Task: estimate the DFT-PBEsol result for Pt7Pb (space group Fm-3m) (on the lattice of Pt7Ge).
Answer: B0 323 GPa

Q: What does optB88-vdW give for ordered Cs1.5Rb0.5Se (space group P-4m2)?
A: The theoretical minimum direct band gap is 1.615 eV.

Q: What does DFT-r2SCAN give for V2Pt3Zn (space group P4/mmm) (-1.6% biaxial strain in the (110) plane)?
A: The electronic density of states near the Fermi level (within about 0.2 eV) is 0.565 states/eV per atom, the energy relative to the unstrained structure is 7.346 meV/atom and the half-trace of the in-plane stress tensor (compression negative) is -5.502 GPa.

Task: estimate the DFT-r2SCAN result for Hf2TiWAlN5 (space group Imm2) (uniaxial strain ε = -2% along [010]).
Answer: lattice constant a 3.038 angstrom, unit cell dimension b 4.274 angstrom, cell parameter along the c axis 15.62 angstrom, mass density 11.22 g/cm3, average nearest-neighbour interatomic distance 2.109 angstrom and minimum distance from Hf to its nearest neighbors 2.138 angstrom

Q: What does N12 give for Ru3W2Ta3 (space group Imm2)?
A: The theoretical band-gap energy is 0.00 eV.

Task: estimate the DFT-PBEsol result for Ga2SiSe (space group I-42d).
Answer: B0 62 GPa

Task: estimate the DFT-PBEsol result for CuAuCl6 (space group R-3).
Answer: formation enthalpy -0.28 eV/atom

Q: What does DFT-PBEsol give for ordered Ge0.2Sn0.8S0.4Te0.6 (space group I4/mmm) (remark: without LO-TO splitting)?
A: The ω_max(Γ) is 171 cm-1.